* DyCd2 [P6/mmm], (11-20) surface, 7.4 Å film: PBEsol surface energy 1.09 J m-2
* (11-20)-oriented rhombohedral In₂P₂Sr surface [R-3m, rhombohedral], film 8.2 angstroms in thickness: PET-OMAD-S (machine-learned potential) surface energy 0.77 J m-2